First-principles data

[HSE] SrCu2Si2 (I4/mmm, no. 139), relaxed using the r2SCAN functional: product ρλ of resistivity and mean free path (constant mean free path, along a) = 13.9 ×10⁻¹⁶ Ω m², product ρλ of resistivity and mean free path (constant mean free path, along c) = 10.3 ×10⁻¹⁶ Ω m², product ρλ of resistivity and mean free path (constant mean free path, from the conductivity's mean over directions) = 12.5 ×10⁻¹⁶ Ω m²
[HSE] a-HfO2 on a-SiO2, added Ti atom (bonded to 6 O at 1.88 to 2.39 Å; at the interface) at Ti on Hf's site (charge -1; spin moment 1 μB; at the interface) in a stack (remark: one small model of the interface; includes a wider rearrangement of the stack): intrinsic-atomic-orbital (IAO) charge of Ti (ground state) = 1.44 e
[harmonic transition-state theory on r2SCAN+rVV10//rev-vdW-DF2] CNH2(ads) → CNH(ads) + H(ads) on Si-terminated PtSi(011) (axes b < a < c) (remark: the same calculation in rev-vdW-DF2 missed its lab check on barriers; the surface itself rearranges): log10 of the forward rate constant in s⁻¹ (200 °C) = 4.5, log10 of the forward rate constant in s⁻¹ (300 °C) = 6.1, log10 of the forward rate constant in s⁻¹ (400 °C) = 7.2
[optB88-vdW//rev-vdW-DF2] H atom transfer from adsorbed CH3CC to the Al-terminated Al3Ta(110) surface, leaving CH2CC* (remark: the same calculation in rev-vdW-DF2 missed its lab check): activation barrier from the adsorbed reactant = 1.39 eV